Formula & Space group & Case & Theory & Remark & Surface energy [J/m2] \\
\hline
Sc6WSb2 & P-62m & (10-10) surface, 6.5 Å film & HSE06 hybrid DFT & doubtful: it includes the strain energy of another functional's geometry & 0.99 \\
(10$\bar{1}$0) Y$_{6}$GaSb$_{2}$ surface & P$\bar{6}$2m & 14.1-Å-thick slab & r2SCAN meta-GGA & - & 0.86 \\
(110) BeZnS$_{2}$ surface & Pmn2$_{1}$ & 9.7-Å-thick slab & HSE06 hybrid DFT & - & 1.08 \\
(010) RhBi$_{2}$ surface & P2$_{1}$/c & 13.6-Å-thick slab & MACE-MPA-0 (machine-learned potential) & - & 0.63 \\